Calculated properties

[r2SCAN+rVV10] Cs3P7 (P4_1): mean Bader basin volume (Cs) = 40.5 Å³, mean Bader basin volume (P) = 29.5 Å³
[r²SCAN] CrAg2O4 (Fddd): mean Bader basin volume (Ag) = 17.6 Å³, mean Bader basin volume (Cr) = 7.2 Å³, mean Bader basin volume (O) = 13.5 Å³
[r²SCAN] CaAg2 (Imma): mean Bader basin volume (Ca) = 15.1 Å³, mean Bader basin volume (Ag) = 27.0 Å³
[r²SCAN] Ga5PdU (P4/mmm): mean Bader basin volume (U) = 20.7 Å³, mean Bader basin volume (Pd) = 19.6 Å³, mean Bader basin volume (Ga) = 17.7 Å³
[r²SCAN] AgCu3Zr8 (P4/mmm): mean Bader basin volume (Zr) = 18.7 Å³, mean Bader basin volume (Cu) = 19.8 Å³, mean Bader basin volume (Ag) = 24.0 Å³
[r²SCAN] Al2Se3O9 (P6_3/m): mean Bader basin volume (Al) = 3.2 Å³, mean Bader basin volume (Se) = 16.6 Å³, mean Bader basin volume (O) = 14.1 Å³
[r2SCAN+rVV10] HgAcCsSe3 (Cmcm): mean Bader basin volume (Cs) = 38.9 Å³, mean Bader basin volume (Hg) = 25.7 Å³, mean Bader basin volume (Ac) = 25.4 Å³, mean Bader basin volume (Se) = 39.3 Å³
[r²SCAN] Eu2H3Cl (P-3m1): mean Bader basin volume (Eu) = 19.3 Å³, mean Bader basin volume (H) = 9.3 Å³, mean Bader basin volume (Cl) = 28.1 Å³
[r2SCAN+rVV10] Nb5S8 (P312): mean Bader basin volume (Nb) = 13.3 Å³, mean Bader basin volume (S) = 21.8 Å³
[r²SCAN] Ni5BaSb2 (Immm): mean Bader basin volume (Ba) = 23.3 Å³, mean Bader basin volume (Ni) = 14.1 Å³, mean Bader basin volume (Sb) = 22.5 Å³
[r²SCAN] Pr2Ni2In (P4/mbm): mean Bader basin volume (Pr) = 21.3 Å³, mean Bader basin volume (Ni) = 19.7 Å³, mean Bader basin volume (In) = 28.1 Å³
[r2SCAN+rVV10] ZrCl3 (P6_3/mcm): mean Bader basin volume (Zr) = 13.0 Å³, mean Bader basin volume (Cl) = 30.4 Å³
[r²SCAN] Ti4WIr3 (P4/mmm): mean Bader basin volume (Ti) = 9.1 Å³, mean Bader basin volume (W) = 20.6 Å³, mean Bader basin volume (Ir) = 21.3 Å³
[r²SCAN] OsCuAgCl6 (P-31c): mean Bader basin volume (Ag) = 19.5 Å³, mean Bader basin volume (Cu) = 11.2 Å³, mean Bader basin volume (Os) = 14.2 Å³, mean Bader basin volume (Cl) = 25.1 Å³
[r²SCAN] AuNb5Ti6 (Immm): mean Bader basin volume (Ti) = 12.0 Å³, mean Bader basin volume (Nb) = 21.6 Å³, mean Bader basin volume (Au) = 26.3 Å³
[r²SCAN] CaIrZnGe (R3m): mean Bader basin volume (Ca) = 14.5 Å³, mean Bader basin volume (Ir) = 27.4 Å³, mean Bader basin volume (Zn) = 18.9 Å³, mean Bader basin volume (Ge) = 20.0 Å³